PET-OMat-S (machine-learned potential) predicts that ordered Zr0.5Ti0.5Si in Pmn2_1 has a bulk modulus K of 140 GPa.